Simulation summary

## ScLi2O2F [P-3m1]
PBEsol results
bulk modulus K: 98 GPa

## MgRuIrAl [F-43m]
r2SCAN results
calculated energy gap: 0.00 eV

## Mg2Cd3S5 [R3m], -0.75% biaxial strain in the (0001) plane
MS1 results
mean atomic volume: 24.3 Å³/atom

## Hf3Nb5Ru4 [I4/mmm], -2% uniaxial strain along [001]
PBEsol results
calculated energy gap: 0.00 eV

## TaPt2S2Se4 [P3m1]
rVV10 results
bulk modulus K: 45 GPa

## Pt3RhIr2Ti2 [Fmmm]
r2SCAN results
calculated density: 16.68 g/cm³
nearest-neighbor distance averaged over all atoms: 2.719 Å
a-axis length: 7.663 Å
lattice parameter b: 7.720 Å
lattice constant c: 7.862 Å
mean bond length at the Pt site for 12-fold coordination: 2.740 Å

## TiHfN2 [I41/amd]
SevenNet-0 (machine-learned potential) results
mean atomic volume: 10.8 Å³/atom

## SiSn [Pmma], at a pressure of 4 GPa
r2SCAN0 results
calculated energy gap: 0.99 eV